First-principles data

Crystal  Symmetry  Case  Theory  Remark  Result
FeCo7  Fm-3m  +1% biaxial strain in the (001) plane  CHGNet 0.3.0 (machine-learned potential)  -  energy relative to the unstrained structure 0.557 meV/atom; avg. in-plane stress (+ = tension) 0.760 GPa
FeNiSe4  P2_1/c  -  WC  -  net magnetization 0.02 μB per atom
ordered PtGe0.5Si0.5  Pmc2_1  -  r2SCAN meta-GGA  -  mean atomic volume 15.8 Å^3/atom
GaInPAs  P222_1  -  DFT (PBEsol)  -  ΔE relative to the Pmm2 configuration -0.106 meV/atom
hcp Ru  P63/mmc  -  r2SCAN meta-GGA  -  softest optical mode frequency at q = 0 (negative if unstable) 192.2 cm⁻¹
Zr4Ni4LiAg  P4/m  -  SOGGA  -  mean atomic volume 16.1 Å^3/atom
Si2CGe  C2/m  -  MS1  doubtful: a label or description may not fit the structure that was computed  density of electronic states g(E) within roughly 0.2 eV on either side of the Fermi level 0.248 states/eV per atom
ZnSn2O5  C2/c  -  GAM  doubtful: it includes the strain energy of another functional's geometry  formation enthalpy -1.36 eV/atom
SrGaSiH  P3m1  +1.2% biaxial strain in the (10-10) plane  SOGGA  doubtful: the differences between the cells may be largely numerical noise or rounding; without LO-TO splitting  highest phonon wavenumber at q = 0 (without LO–TO splitting) 1089 cm⁻¹
Ru2CoAgAl6  Amm2  at 5 GPa  PET-OMAD-S (machine-learned potential)  -  mean atomic volume 13.3 Å^3/atom
SrCaMgPAs  Cmc2_1  ε_biax = +3.6% in the (100) plane  PET-OMAD-S+D3(BJ) (machine-learned potential)  -  energy relative to the unstrained structure 14.38 meV/atom; avg. in-plane stress (+ = tension) 2.599 GPa
CuInSbO4  Imma  -  r2SCAN meta-GGA  -  mean atomic volume 13.6 Å^3/atom
Ti3TaCu3  R3m  -  SevenNet-0 (machine-learned potential)  -  formation enthalpy 0.04 eV/atom
Y3ScO6  R-3  uniaxial strain ε = +1.5% along [0001]  TPSSh  -  calculated lowest direct band-gap energy E_dir 5.592 eV
Pb3HgSe4  P1  -  PET-OMAD-S (machine-learned potential)  -  Voigt–Reuss–Hill shear modulus 16.98 GPa; E_Hill 44.18 GPa; Poisson's ratio (Voigt–Reuss–Hill average) 0.301; aggregate compressional wave velocity VP 2.651 km/s; transverse acoustic velocity vT in polycrystalline form 1.415 km/s; elastic Debye temperature θD 155.2 K
Cr2AgS4  Fd-3m  parallel magnetic moments  DFT-LDA  -  net magnetization 0.72 μB per atom